| crystal | space group | system | theory | result |
|---|---|---|---|---|
| hexagonal N4Nb3Ta | P-6m2 | O_N (next to 6 Nb), 25% O | r2SCAN | N(E) within ~0.4 eV of E_F 0.327 states/eV per atom |
| hexagonal NbTe4W | P-6m2 | V_Te⁰ (next to 3 Nb), 24-atom cell | rev-vdW-DF2 | N(E) within ~0.4 eV of E_F 0.276 states/eV per atom |
| hexagonal CoCu | P-6m2 | - | SCAN | N(E) within ~0.4 eV of E_F 0.539 states/eV per atom; spin polarisation near the Fermi level -49.46 %; maximum local spin moment 1.816 μ_B |
| monoclinic C4MoZr3 | C2/m | Sc_Zr (site 2 of 2), 8.33% Sc | PBE | N(E) within ~0.4 eV of E_F 0.319 states/eV per atom |
| trigonal AuInPd2Sn | P3m1 | Cd_Pd (next to 3 Au, 2 In, 3 Pd and 3 Sn), 1 in 12 | PBEsol | N(E) within ~0.4 eV of E_F 0.369 states/eV per atom |
| tetragonal MoNTa | P4/nmm | C_N, 1 in 8 | PBEsol | N(E) within ~0.4 eV of E_F 0.285 states/eV per atom |
| Ti | Cmmm | under +3% of biaxial strain in the (10-10) plane | r²SCAN+D3(BJ) | N(E) within ~0.4 eV of E_F 1.020 states/eV per atom |
| trigonal hafnium ditelluride (HfTe2) | P-3m1 | Hf_i⁰, under +1.2% of biaxial strain in the (0001) plane, 27-atom cell | PBE+D3(BJ) | N(E) within ~0.4 eV of E_F 0.356 states/eV per atom |
| monoclinic Co2FeNi5 | Pm | - | PBEsol | N(E) within ~0.4 eV of E_F 1.148 states/eV per atom; spin polarisation near the Fermi level -58.23 %; maximum local spin moment 2.575 μ_B |
| HfZr3Nb2N6 | P-6m2 | Sn substituting for Zr (site 1 of 2), 16.7% Sn | AM05 | N(E) within ~0.4 eV of E_F 0.328 states/eV per atom |
| cubic TlZr3 | Pm-3n | Bi_Tl, 1 in 8 | rSCAN | N(E) within ~0.4 eV of E_F 1.007 states/eV per atom |
| L12 Au3Cu | - | Zn_Cu, 1 in 8 | SCAN | N(E) within ~0.4 eV of E_F 0.292 states/eV per atom |
| tetragonal AlAs2Ga | P4/mmm | - | r2SCAN | N(E) within ~0.4 eV of E_F 0.415 states/eV per atom |
| tetragonal GeNiPd | P4/nmm | - | PBE | N(E) within ~0.4 eV of E_F 0.226 states/eV per atom |
| monoclinic MoSeTe | Pm | Sb_Te (site 3 of 4), 12.5% Sb | optB88-vdW | N(E) within ~0.4 eV of E_F 0.409 states/eV per atom |
| orthorhombic IrPtSi2 | Pmn21 | - | LDA | N(E) within ~0.4 eV of E_F 0.153 states/eV per atom |
| orthorhombic Si4Ti3Zr | Cmc21 | V_Zr⁰, 32-atom cell | r²SCAN+D3(BJ) | N(E) within ~0.4 eV of E_F 0.449 states/eV per atom |
| trigonal C5GeSi4Sn2 | P3m1 | V_Si⁰ (site 1 of 4), 36-atom cell | PBEsol | N(E) within ~0.4 eV of E_F 0.054 states/eV per atom |
| orthorhombic Si8TaW3 | Fmmm | Al_Si (next to 5 Si and 5 W), 1 in 16 | WC | N(E) within ~0.4 eV of E_F 0.256 states/eV per atom |
| cubic silver (Ag) | Fm-3m | - | PBE | N(E) within ~0.4 eV of E_F 0.290 states/eV per atom |
| orthorhombic B4HfMg | Pmmm | - | PW91 | N(E) within ~0.4 eV of E_F 0.215 states/eV per atom |
| orthorhombic Au2Ca3Hg2Sr3 | Amm2 | - | PW91 | N(E) within ~0.4 eV of E_F 0.675 states/eV per atom |
| TiHfNbC3 | P3m1 | neutral Nb-on-Hf antisite, 24-atom cell | PBE | N(E) within ~0.4 eV of E_F 0.274 states/eV per atom |
| rhombohedral Al4CuRu | R-3m | - | PBEsol | N(E) within ~0.4 eV of E_F 0.391 states/eV per atom |